Simulation summary

## Ru(0001) (clean surface), surface Ru atom (bonded to 9 Ru, and to N and C of the adsorbate; 0.1 Å above the adsorbate-free surface's top heavy atom; one of 2 alike) beside intact adsorbed 1,2,4-triazole, areal coverage of 0.99 per square nanometer
PBEsol ΔSCF on r2SCAN+rVV10 geometries results
remark: its lab check passed, but had no case like this
core-level Ru 3d5/2 binding energy (from the Fermi level, calibrated to one measured line): 279.78 eV
core-level Ru 3d5/2 binding-energy shift (relative to the substrate's own line): -0.21 eV

## clean (110) surface of RuAl, surface Ru atom (bonded to 6 Al and 4 Ru, and to N and Si of the adsorbate; 0.2 Å above the adsorbate-free surface's top heavy atom; one of 2 alike) beside intact adsorbed SiH2(NMe2)2, areal coverage of 1.00 per square nanometer
RPBE ΔSCF on r2SCAN+rVV10 geometries results
remark: its lab check passed, but had no case like this; its calibration, in a metal, may not carry over; at best metastable, as a reacted form is lower
core-level Ru 3d5/2 binding energy (from the Fermi level, calibrated to one measured line): 279.03 eV